Simulation summary

When a surface N atom (bonded to 2 Si, and to Si of the adsorbate; 0.2 Å below the adsorbate-free surface's top heavy atom) beside reacted SiH4 (split into SiH3 (on N and Si) and H (on Si)) on bare β-Si3N4(0001) (coverage 0.67 per nm²) is calculated with r²SCAN+rVV10 (remark: the surface is metastable, as it has a lower form; other products may be lower), the distance from N to its nearest bonded Si neighbour is 1.75 Å, the longest N–Si bond length is 1.76 Å and the N–Si bond length to the adsorbate is 1.70 Å.